{"formula": "freestanding (100)-oriented film of rocksalt ZnO (Fm-3m, 12 cation layers thick)", "case": "before adsorption", "xc": "PBEsol on r2SCAN+rVV10 geometries", "remark": "not checked against measurements", "surface energy (mean of both faces) [J/m²]": 0.73, "energy relative to the bulk wurtzite (P63mc) phase [meV per cation]": 295.7, "energy of the crystal that it was cut from relative to the bulk wurtzite (P63mc) phase [meV per cation]": 226.5, "magnitude of the difference between its faces' vacuum levels [eV]": 0.00}
{"formula": "bare Si₀.₅Ge₀.₅(100) in the p(2×2) buckled-dimer reconstruction", "case": "C atom (in C4H10Al; bonded to 2 H, C and Al; one of 2 alike) of reacted AlEt3 (split into C4H10Al (on Ge) and C2H5 (on Si)), 0.82 nm⁻² coverage", "xc": "HSE06 ΔSCF on r2SCAN+rVV10 geometries", "remark": "its lab check passed, but had no case like this; one random arrangement of the alloy; other products may be lower", "core-level C 1s binding energy (from the vacuum level of the adsorbate-free surface, calibrated to one measured line) [eV]": 288.54}
{"formula": "diffusion of the Al interstitial or interstitialcy along the Σ5 (310)[001] symmetric tilt grain boundary in diamond-cubic Si", "case": "charge +1", "xc": "PBEsol", "remark": "not checked against measurements; no finite-size charge correction; not relaxed in its magnetic state", "migration barrier (along [1-30]) [eV]": 0.86, "migration barrier in the easiest direction minus the bulk's [eV]": -0.70}
{"formula": "WSi₂", "sg": "#139", "case": "(110) facet, C11b structure, 15.9 Å thick slab, relaxed (1×1) surface cell, cleaved at an interlayer spacing of 2.27 Å, mixed W–Si termination on both surfaces", "xc": "r2SCAN", "work function [eV]": 4.20, "experiment": "WSi2 (I4/mmm): work function 4.62 eV"}
{"formula": "wurtzite AlN", "case": "H-on-N substitution (H_N), orientational average, spin-1/2 defects of charge -1 at 1×10²⁰ cm⁻³, off-site H in a vacancy-interstitial-type geometry, free-carrier scattering omitted", "xc": "PBEsol (partly with r2SCAN force constants) + T-matrix and Boltzmann transport", "remark": "the same calculation in r2SCAN missed its lab check on dopants that give free carriers; the defect's scattering is probably a little low; leaves out scattering by the defect's spin or reorientation; the change in the bonds probably reaches beyond the atoms calculated; from a small supercell, whose images affect the defect strongly", "lattice thermal conductivity at 200 K [W/(m K)]": 139, "lattice thermal conductivity at 400 K [W/(m K)]": 84.3, "lattice thermal conductivity at 600 K [W/(m K)]": 63.3}
{"formula": "the reaction NCCN* → 2 CN* on Rh(211)", "xc": "r2SCAN+rVV10//rev-vdW-DF2", "remark": "not checked against measurements; the slab's lower magnetic state isn't used", "reaction energy (each species adsorbed separately) [eV]": -1.99}
{"formula": "amorphous Al₂O₃ on an amorphous InGaZnO₄ substrate", "case": "O atom (bonded to 1 Al at 1.81 Å and 2 In at 2.02 to 2.15 Å; 1.9 Å into the amorphous InGaZnO4 from the interface) in a stack", "xc": "PBEsol ΔSCF on HSE06 geometries", "remark": "atoms' shifts narrowly missed their lab check; one small model of the interface", "core-level O 1s binding-energy shift (relative to the mean line inside the amorphous InGaZnO4) [eV]": -1.03, "initial-state part of the O 1s shift (relative to the mean line inside the amorphous InGaZnO4) [eV]": -1.48, "final-state (screening) part of the O 1s shift (relative to the mean line inside the amorphous InGaZnO4) [eV]": 0.45}
{"formula": "dehydrated a-SiO₂ (strained, exposed Si sites, 1.4 free OH nm⁻²)", "case": "N atom (bonded to 2 C and Hf; one of 2 alike) of intact adsorbed Hf(NEtMe)4, 0.69 nm⁻² coverage", "xc": "HSE06 ΔSCF on r2SCAN+rVV10 geometries", "remark": "its lab check passed, but had no case like this; one small patch, and a learned potential made the glass; the surface is metastable, as it has a lower form; at best metastable, as a reacted form is lower", "core-level N 1s binding energy (from the vacuum level of the adsorbate-free surface, calibrated to one measured line) [eV]": 403.13}
{"formula": "gaseous CF3OCFCF", "xc": "ωB97M-V//ωB97X-D3(BJ)", "remark": "not checked against measurements", "adiabatic electron affinity [eV]": 2.74}
{"formula": "I loss from cyclic CH(SiI₂)CHCHCHCH* to cyclic CH(SiI)CHCHCHCH* and adsorbed I on Si-terminated CoSi₂(111)", "xc": "harmonic transition-state theory on optB88-vdW//rev-vdW-DF2", "remark": "the same calculation in rev-vdW-DF2 missed its lab check on barriers; the saddle has no imaginary mode on a rigid slab", "log10 of the forward rate constant in s⁻¹ (200 °C)": 12.3, "log10 of the forward rate constant in s⁻¹ (300 °C)": 12.4, "log10 of the forward rate constant in s⁻¹ (400 °C)": 12.5, "log10 of the backward rate constant in s⁻¹ (300 °C, per site at unit coverages)": 8.9}
{"formula": "amorphous oxide with a metal composition of In:Ga:Zn = 1:1:4", "case": "O atom (of those within 4 Å) whose 1s level changes most at an O vacancy (charge +2)", "xc": "LAK with a full core hole on r2SCAN geometries", "remark": "such values missed their lab check; a learned potential made the glass; some sites include a lasting rearrangement of the glass", "shift of the centroid of the O K-edge absorption (relative to the same atom without the defect, mean over 16 sites) [eV]": -0.18, "shift of the centroid of the O K-edge absorption (relative to the same atom without the defect, lowest of 16 sites) [eV]": -0.83, "shift of the centroid of the O K-edge absorption (relative to the same atom without the defect, highest of 16 sites) [eV]": 0.18, "scatter (1σ) of the shift of the centroid of the O K-edge absorption (over 16 sites) [eV]": 0.27, "shift of the centroid of the O K-edge absorption (relative to the same atom without the defect, mean over the 4 sites where it's bonded to 1 In, 1 Ga and 1 Zn) [eV]": -0.04, "shift of the centroid of the O K-edge absorption (relative to the same atom without the defect, mean over the 3 sites where it's bonded to 4 Zn) [eV]": -0.13}
{"formula": "van der Waals stack of 5 MoS₂ monolayers arranged as AbA BaB AbA BaB AbA", "case": "stacking listed bottom to top, anions in uppercase", "xc": "HSE06 on r2SCAN+rVV10 geometries", "remark": "not checked against measurements", "conduction band minimum relative to the vacuum above (at K) [eV]": -4.219, "share of the conduction band minimum on layer 1 from the bottom [%]": 0.00, "share of the conduction band minimum on layer 2 from the bottom [%]": 33, "share of the conduction band minimum on layer 3 from the bottom [%]": 33, "share of the conduction band minimum on layer 4 from the bottom [%]": 33, "share of the conduction band minimum on layer 5 from the bottom [%]": 0.00}
{"formula": "gas-phase ion-pair dissociation e⁻ + WOCl₃ → WOCl₂⁺ + Cl⁻ + e⁻", "xc": "ωB97M-V//ωB97X-D3(BJ)", "remark": "not checked against measurements", "thermochemical threshold energy at 0 K [eV]": 8.95}
{"formula": "clean monoclinic ZrO₂(1̄11) surface", "case": "surface Zr atom (bonded to 6 O, and to O of the adsorbate; 1.4 Å below the adsorbate-free surface's top heavy atom; one of 3 alike) beside intact adsorbed Mo(CO)6, 0.75 nm⁻² coverage", "xc": "HSE06 ΔSCF on r2SCAN+rVV10 geometries", "remark": "its lab check passed, but had no case like this; its calibration, in a metal, may not carry over; less sure, as electrons probably drifted into a level that the hole pulls down; less sure for a transition metal in a compound", "core-level Zr 3d5/2 binding energy (from the vacuum level of the adsorbate-free surface, calibrated to one measured line) [eV]": 186.82}
{"formula": "transition state of the gas-phase reaction MoCp2 + Si(NH2)4 → MoH(NHSi(NH2)3)Cp2", "case": "triplet path; second reactant: a molecular model of an amino group; surface modeled: silicon nitride", "xc": "ωB97X-D3(BJ)", "H-N distance (breaking bond) [Å]": 1.42, "H-N Mayer bond order (breaking bond)": 0.30, "Mo-H distance (forming bond) [Å]": 1.72, "Mo-H Mayer bond order (forming bond)": 0.62, "Mo-N distance (forming bond) [Å]": 2.13, "Mo-N Mayer bond order (forming bond)": 0.44}
{"formula": "4H-SiC:As (P63mc, [As] = 1.3×10²¹ cm⁻³, 2.78% of C sites)", "case": "charge-neutral periodic doping, hexagonal site bonded to 4 silicon atoms, cell fixed to the undoped r2SCAN lattice, dopant site symmetry 3m, no spin-orbit interaction", "xc": "r2SCAN", "remark": "the same calculation in HSE06 missed its lab check; another form is close in energy, and other methods may prefer it", "optical effective mass (undoped host with as many electrons in rigid bands) [m_e]": 0.443, "unscreened plasma energy (undoped host with as many electrons in rigid bands) [eV]": 2.04}
{"formula": "oxygen interstitial (O_i) in amorphous In-Ga oxide with In:Ga = 1:5", "case": "at the position where it settles into a peroxide moiety at charge 0, one O bridging Ga atoms at 1.91 and 2.07 Å, the other bridging Ga atoms at 1.98 and 2.29 Å", "xc": "HSE06 (relaxed in HSE06)", "remark": "a learned potential made the glass; not checked against measurements, and a related check on crystals missed; one site in one model", "effective correlation energy U [eV]": -0.55}
{"formula": "the reaction MoO2Br2* → MoOBr2* + O* on Mo(110) precovered with 5.3 H per nm²", "case": "1.12 nm² cell", "xc": "harmonic transition-state theory on r2SCAN+rVV10//rev-vdW-DF2", "remark": "the same calculation in rev-vdW-DF2 missed its lab check on clean surfaces' barriers; it may split as it lands; the barrier may be too high, as the path starts above the reactants' lowest state; may be too fast, as any rise to the separated fragments isn't counted", "log10 of the forward rate constant in s⁻¹ (200 °C)": 5.4, "log10 of the forward rate constant in s⁻¹ (300 °C)": 6.7, "log10 of the forward rate constant in s⁻¹ (400 °C)": 7.6}
{"formula": "amorphous oxide with a metal composition of In:Ga:Zn = 1:1:2", "case": "O atom (bonded to 1 Ga and 2 Zn; 3.22 Å from the defect) at interstitial H (charge +1; as a hydroxyl; nearest metals Ga at 2.4 Å, Ga at 2.6 Å, In at 2.8 Å, Zn at 3.1 Å and In at 3.3 Å)", "xc": "HSE06 on r2SCAN geometries", "remark": "such values missed their lab check; a learned potential made the glass", "quadrupole coupling C_Q of ¹⁷O [MHz]": 4.65}
{"formula": "second TS of H₂SO₄-promoted hydrolytic Si–N bond scission in aqueous Si(NH₂)₂F-NHSiH₃ (a molecular model of silicon nitride)", "case": "3 further explicit waters, etchant at 1 mol/L, its parts already together, associative path; at this point: 2 H transfers", "xc": "B3LYP-D4/C-PCM", "Si-N distance (bond to the leaving group) [Å]": 1.713, "magnitude of the imaginary frequency [cm-1]": 267}
{"formula": "gaseous BeMe2", "case": "name: dimethylberyllium", "xc": "B2GP-PLYP-D3(BJ)//ωB97X-D3(BJ)", "remark": "not checked against measurements", "vertical ionization energy [eV]": 10.49, "adiabatic ionization energy [eV]": 9.90}
{"formula": "CCO(a) → CO(a) + C(a) on the iridium (111) surface", "xc": "RPBE//rev-vdW-DF2", "activation barrier from the adsorbed reactant [eV]": 0.55}
{"formula": "NaHg", "sg": "#63", "case": "r²SCAN geometry, c < a < b setting", "xc": "PBEsol", "ballistic conductance per area (across the (111) plane) [×10¹⁵ S/m²]": 0.478}
{"formula": "a-HfO₂ (6.7 OH/nm²)", "case": "reaction O-H* + Hf(OtBu)4 → O-Hf(OtBu)3* + tBuOH (Hf(OtBu)4 = tetrakis(tert-butoxo)hafnium) at a full inhibitor layer of trimethoxy(propyl)silane (bound by Si(nPr)(OMe)3 + H* → SiC5H13O2* + CH4O; 2.5 per nm²), less one molecule per cell,, A = 1.19 nm², P = 10 Pa", "xc": "transition-state theory on HSE06-D3(BJ)//r2SCAN+rVV10", "remark": "not checked against measurements; from a constrained structure, not a true saddle; one patch of a glass that a learned potential made; the top may be a constrained point on the way into the layer; with estimated vibrations", "log10 of the reverse rate constant in s⁻¹ (250 °C)": 8.5, "log10 of the reaction probability per collision (250 °C)": -13.5}
{"formula": "SiH3I adsorbed on Ni/Si-terminated NiSi(010) (axes b < a < c)", "xc": "rev-vdW-DF2", "remark": "this method missed its lab check on binding energies; some starts fell apart, so it may be short-lived", "harmonic free energy of adsorption at 10 Pa (200 °C) [eV]": 0.08, "harmonic free energy of adsorption at 10 Pa (300 °C) [eV]": 0.34, "harmonic free energy of adsorption at 10 Pa (400 °C) [eV]": 0.59}
{"formula": "LaPdCd", "sg": "P-62m", "case": "r2SCAN structure", "xc": "LAK", "product ρλ of resistivity and mean free path (constant mean free path, along a) [×10⁻¹⁶ Ω m²]": 24.9, "product ρλ of resistivity and mean free path (constant mean free path, along c) [×10⁻¹⁶ Ω m²]": 12.2, "product ρλ of resistivity and mean free path (constant mean free path, from the conductivity's mean over directions) [×10⁻¹⁶ Ω m²]": 18.5}
{"formula": "amorphous In-Ga-Zn oxide (In:Ga:Zn = 1:3:6)", "case": "O atom (bonded to 2 Ga and 1 Zn; to 2 Ga and 2 Zn without the defect; 2.80 Å from the defect) at an O vacancy (charge 0; the missing O was bonded to 1 Ga and 2 Zn; nearest metals Ga at 1.5 Å, Zn at 1.6 Å, Zn at 2.6 Å, Ga at 2.9 Å and Zn at 3.7 Å)", "xc": "HSE06 on r2SCAN geometries", "remark": "such values missed their lab check; a learned potential made the glass; includes a lasting rearrangement of the glass", "quadrupole coupling C_Q of ¹⁷O [MHz]": 4.31}
{"formula": "(101̄4)-oriented CoCl₂ surface", "case": "reaction Co* + 2 Cl* + 2 HI(g) → Co vacancy + CoI2(g) + 2 HCl(g) at a top Co atom (originally bonded to 5 Cl), periodic surface cell, 1.49 nm² in area", "xc": "r2SCAN+rVV10", "remark": "this method missed its lab check on which materials etch", "overall reaction energy per atom removed [eV]": 2.46}
{"formula": "β-Si₃N₄(0001) surface with 6.0 NH₂ groups and 6.0 NH groups per nm²", "case": "etch step (*N)2(*NH)SiH + H2O(g) → (*N)2SiH(OH)···*NH2 (H2O adding across the Si-N back bond (to *NH)), simulation box with 1.50 nm² in-plane area", "xc": "rev-vdW-DF2//r2SCAN+rVV10", "remark": "r2SCAN+rVV10 missed its lab check on barriers", "activation barrier (from the adsorbed state) [eV]": 1.49, "transition-state energy (relative to the separated reactants) [eV]": 1.10, "reverse barrier [eV]": 0.63}
{"formula": "Si₃N₄-covered Si(001)", "case": "interstitial H (charge -1; 1.1 Å into the amorphous Si3N4 from the interface; nearest its centre are H at 0.0 Å, Si at 1.5 Å and H at 2.1 Å) in a stack", "xc": "PBEsol on HSE06 geometries", "remark": "atoms' shifts narrowly missed their lab check; one small model of the interface", "initial-state Si 2p binding-energy shift caused by the defect (one atom 1.5 Å from the defect's centre) [eV]": -1.03, "initial-state N 1s binding-energy shift caused by the defect (one atom 2.4 Å from the defect's centre, the 3rd highest in value of 3 sorts there) [eV]": -1.10, "initial-state N 1s binding-energy shift caused by the defect (one atom 2.4 Å from the defect's centre, the 2nd highest in value of 3 sorts there) [eV]": -1.00, "initial-state N 1s binding-energy shift caused by the defect (one atom 2.4 Å from the defect's centre, the highest in value of 3 sorts there) [eV]": -0.50, "initial-state N 1s binding-energy shift caused by the defect (one atom 2.5 Å from the defect's centre) [eV]": -0.84, "initial-state Si 2p binding-energy shift caused by the defect (one atom 2.6 Å from the defect's centre) [eV]": -0.24}
{"formula": "Si-O bond breaking by aqueous H₃PO₄ etchant in a Si(OH)₃-OB(OH)₂ cluster model of BSG (borosilicate glass)", "case": "microsolvated by 3 extra waters, 1 mol/L etchant, associative route", "xc": "LC-ωPBE-D3(BJ)/SMD//B3LYP-D4", "remark": "this method missed its lab check", "Gibbs energy of the reactant complex relative to the separated reactants (25 °C) [kJ/mol]": 7.5, "Gibbs energy of the first transition state relative to the separated reactants (Si-O forms, 25 °C) [kJ/mol]": 46.4, "Gibbs energy of the intermediate relative to the separated reactants (adduct, 25 °C) [kJ/mol]": 38.5, "Gibbs energy of the second transition state relative to the separated reactants (Si-O breaks and H transfer, 25 °C) [kJ/mol]": 59.6, "Gibbs energy of the product complex relative to the separated reactants (25 °C) [kJ/mol]": 19.1}
{"formula": "CH₃CCH₂* → CH₂CCH₂* + H* on Co(0001)", "xc": "harmonic transition-state theory on r2SCAN+rVV10//rev-vdW-DF2", "remark": "the same calculation in rev-vdW-DF2 missed its lab check on barriers; the program warned about an electronic state", "log10 of the backward rate constant in s⁻¹ (300 °C, per site at unit coverages)": 8.3}